DFT results

Cl-terminated Si(100)-(2×1), one Cl per dimer atom, etch step (*Si)2(*SiCl)SnCl + Cl(g) → Sn-Cl-Si, with the radical bridging the two atoms whose bond has parted (Cl• breaking the Sn-Si back bond, from the Sn side; Sn in place of the reacting Si atom), 1.18 nm² supercell by r2SCAN+rVV10 (remark: not checked against measurements; other bonds change too; without the halogen atom's spin-orbit coupling) → product energy with respect to the separated reactants -1.29 eV
reaction MoH2(NH3)Cp2* → MoH2Cp2* + NH3* on Mo/N-terminated β-Mo2N(001) by RPBE//rev-vdW-DF2 (remark: this method puts whole depositions too far uphill; an adsorbate's ring lies on the surface, and has nearly left its metal; the program warned about an electronic state) → reaction energy at infinite separation of the adsorbed species -1.20 eV